Simulation summary

[DFT (LDA)] MoAl4 [I4/m], (101) surface, 12.4 Å film: vacuum work function = 4.39 eV
[DFT (PBEsol)] Zr3IrGa5 [P-62m], (10-10) surface, 11.5 Å film: vacuum work function = 3.66 eV
[r2SCAN+SOC] orthorhombic SrPd5Bi2 [Immm], (001) slab, thickness t = 5.7 Å: vacuum work function = 4.25 eV
[HLE16] orthorhombic Cu2GeS2Te [Imm2], (100) slab, thickness t = 5.9 Å: vacuum work function = 6.73 eV
[TM] Pt4In, (100)-oriented film, around 9 Å thick, {310} surface in the parent cubic setting, substitutional Ni on the outermost Pt sites (remark: doubtful): vacuum work function = 4.64 eV
[r2SCAN+D3(BJ)] Hf2TaSe6 [C2/m], sheet, 2 layers (remark: doubtful): vacuum work function = 5.00 eV
[DFT (LDA)] PtAg, (10-11)-oriented film, ~9 Å thick ({20-21} of the parent hexagonal lattice), outermost Ag replaced by Au: vacuum work function = 5.28 eV
[optB86b-vdW] tetragonal SrMgIn3 [I-4m2], (100) slab, thickness t = 9.3 Å: vacuum work function = 3.75 eV
[DFT (r2SCAN)] Ta3W2Mo, (100) film, about 8 Å thick (on the ordered crystal's own axes): vacuum work function = 3.87 eV
[MS0] orthorhombic Ag2GeTe3 [Imm2], (010) slab, thickness t = 13.1 Å: vacuum work function = 4.90 eV
[hybrid DFT (HSE06)] tetragonal Sc4ZrCu5 [P4/mmm], (101) slab, thickness t = 12.6 Å: vacuum work function = 3.53 eV
[hybrid DFT (HSE06)] tetragonal gallium antimonide [I-4m2], (100) slab, thickness t = 8.2 Å: vacuum work function = 4.47 eV [observed: GaSb (F-43m): work function = 4 eV (single crystal, (100) face, p-type)]